First-principles data

CsCl3 (R-3m)
functional: r²SCAN
volume: 49.3 Å³ per atom

AgLaCaS2Se (Cmcm)
functional: HSE06
density: 4.707 g/cm³
mean distance to the nearest neighbour: 2.666 Å
lattice constant a: 4.073 Å
lattice constant b: 13.34 Å
lattice constant c: 11.17 Å
mean distance from the Ca site to its 8 nearest neighbours: 3.133 Å

CrSbBi (C2/m)
functional: rev-vdW-DF2
remark: doubtful: it relaxed to a cell whose proportions differ from the given one's by over 8%
density of states within about 0.2 eV of the Fermi level: 0.697 states/eV per atom

Mg4Pt2GaGe (P-6m2)
functional: LDA
reflectance at 589 nm: 55.61 %
refractive index at 589 nm: 2.788
extinction coefficient at 589 nm: 3.283
refractive index at 193 nm: 1.452
extinction coefficient at 193 nm: 1.861

CoLa2N3 (Immm)
functional: HSE06
net magnetic moment: 0.33 μB per atom

Pb2SiGe2 (Cm)
functional: MVS
remark: doubtful: the k-mesh, or the interpolation on it, may be too coarse
density of states within about 0.2 eV of the Fermi level: 0.142 states/eV per atom

Pb4CdSe5 (I4/mmm)
functional: LDA
volume: 27.0 Å³ per atom

Li2MgSiTe4 (I-42m)
functional: PET-OMat-S (machine-learned potential)
shear modulus (Hill average): 13.12 GPa
Young's modulus (Hill average): 33.95 GPa
elastic constant C11: 42.84 GPa
elastic constant C12: 25.58 GPa
elastic constant C13: 18.75 GPa
elastic constant C33: 37.42 GPa

MnP-type molybdenum monoarsenide, -2% biaxial strain in the (001) plane
functional: PBEsol
volume: 15.5 Å³ per atom

PtV3B4 (Pmmm)
functional: AM05
density of states within about 0.2 eV of the Fermi level: 0.794 states/eV per atom

Sr2CaPBi (P4/mmm)
functional: HSE06
volume: 35.9 Å³ per atom

ZnCuRhY3Cd3 (P-62c)
functional: r²SCAN
density: 7.316 g/cm³
mean distance to the nearest neighbour: 2.829 Å
lattice constant a: 7.481 Å
lattice constant c: 7.828 Å
mean distance from the Cd site to its 12 nearest neighbours: 3.104 Å